Computed values

Crystal; Symmetry; Case; Theory; ¹⁴N NQCC [MHz]; net spin within the atom's Voronoi cell [electrons]
wurtzite aluminum nitride; No. 186; B–N defect pair (B(Al)–Nᵢ), charge 0, spin 1/2, about Cs symmetry, nucleus: N with 1 N at 1.36 Å, 1 B at 1.51 Å and 3 Al at 2.07 to 2.29 Å, part of the defect and with the most spin; r2SCAN on HSE06 geometries; -4.79; 0.572
wurtzite gallium nitride; No. 186; Sn–vacancy defect pair (Sn(Ga)–V(Ga)), charge 0, spin 1, about Cs symmetry, nucleus: N with 3 Ga at 1.92 to 1.93 Å, with the most spin, mean of 2 alike; r2SCAN on HSE06 geometries; 3.81; 0.811
hexagonal boron nitride; -; Be–vacancy defect pair (Be(B)–V(N)), at the measured lattice, charge -1, spin 1/2, about C2v symmetry, nucleus: N with 3 B at 1.43 to 1.47 Å, 1.47 Å from the atom with the most spin, mean of 2 alike; r2SCAN on HSE06 geometries; 0.49; 0.003